{"compound": "SnI2", "system": "2D sheet", "method": "LDA", "ionization potential [eV]": 5.98}
{"compound": "Y2Sb4Te9", "system": "2D sheet", "method": "r2SCAN", "ionization potential [eV]": 5.41}
{"compound": "Ga3As2N", "system": "sheet", "method": "PBEsol", "ionization potential [eV]": 4.73}
{"compound": "CuI", "system": "2D sheet, in-plane uniaxial ε = -1.5%, ⊥ shortest lattice translation", "method": "PBEsol+D3(BJ)", "ionization potential [eV]": 4.59}
{"compound": "W2Se3Te", "system": "2D sheet", "method": "PBE", "remark": "doubtful", "ionization potential [eV]": 4.76}
{"compound": "AlIn4GaTe6", "system": "2D sheet", "method": "HSE06@PBE", "remark": "doubtful", "ionization potential [eV]": 5.71}
{"compound": "MoSe2", "system": "2D sheet", "method": "rev-vdW-DF2", "ionization potential [eV]": 5.45}
{"compound": "InGaSSe", "system": "sheet, -1.5% biaxial strain in its plane", "method": "r²SCAN+D4", "remark": "doubtful", "ionization potential [eV]": 5.81}
{"compound": "SnSb2Se2Te2", "system": "2D sheet", "method": "HSE06@PBE", "remark": "doubtful", "ionization potential [eV]": 4.82}
{"compound": "HfSe2", "system": "sheet, -0.8% biaxial strain in its plane", "method": "HSE06@PBE", "ionization potential [eV]": 5.77}
{"compound": "Ba3SnO4", "system": "2D sheet, uniaxial strain of +2% parallel to the shortest primitive vector", "method": "HSE06@PBE", "remark": "doubtful", "ionization potential [eV]": 4.22}
{"compound": "AlPS4", "system": "sheet", "method": "PBEsol", "ionization potential [eV]": 6.20}
{"compound": "Cd2SSe", "system": "2D sheet", "method": "HSE03", "remark": "doubtful", "ionization potential [eV]": 5.26}
{"compound": "Sn2GeS6", "system": "2D sheet, same cell size and shape as Sn2GeSe6", "method": "HSE06", "ionization potential [eV]": 7.60}
{"compound": "SnGeSe4", "system": "2D sheet", "method": "revPBE", "ionization potential [eV]": 5.72}
{"compound": "W3S5Se", "system": "2D sheet, uniaxial strain of +0.75% parallel to the shortest primitive vector", "method": "PBEsol", "remark": "doubtful", "ionization potential [eV]": 5.50}
{"compound": "BN", "system": "2D sheet, under an in-plane biaxial strain of +0.8%", "method": "PW91", "ionization potential [eV]": 5.89}
{"compound": "NaBiCl4", "system": "2D sheet, under an in-plane biaxial strain of +2%", "method": "LDA", "ionization potential [eV]": 7.69}
{"compound": "MnBi2Te4", "system": "2D sheet", "method": "PBE", "ionization potential [eV]": 4.81}
{"compound": "GeTe", "system": "2D sheet", "method": "HSE06", "ionization potential [eV]": 4.13}
{"compound": "KI", "system": "2D sheet", "method": "PBEsol", "ionization potential [eV]": 5.82}
{"compound": "Hf2SnS6", "system": "2D sheet", "method": "PBEsol", "ionization potential [eV]": 6.52}
{"compound": "ScBCO", "system": "sheet", "method": "PBEsol", "remark": "doubtful", "ionization potential [eV]": 4.69}
{"compound": "MoSSe", "system": "sheet", "method": "HSEsol", "remark": "doubtful", "ionization potential [eV]": 5.78}
{"compound": "MoWTe4", "system": "sheet", "method": "HSE06@PBE", "ionization potential [eV]": 4.87}
{"compound": "CdCl2", "system": "2D sheet, under an in-plane biaxial strain of -0.8%", "method": "LDA", "ionization potential [eV]": 7.94}
{"compound": "CdI2", "system": "2D sheet", "method": "PBEsol", "ionization potential [eV]": 6.29}
{"compound": "As2Te3", "system": "sheet", "method": "HSE06@PBE", "ionization potential [eV]": 4.88}
{"compound": "GeSSe", "system": "2D sheet", "method": "PBEsol", "remark": "doubtful", "ionization potential [eV]": 5.60}
{"compound": "WMoO6", "system": "sheet", "method": "PBEsol", "remark": "doubtful", "ionization potential [eV]": 8.21}
{"compound": "Sn3ICl5", "system": "sheet", "method": "PBEsol", "remark": "doubtful", "ionization potential [eV]": 6.35}
{"compound": "WS2", "system": "2D sheet", "method": "LDA", "ionization potential [eV]": 5.94}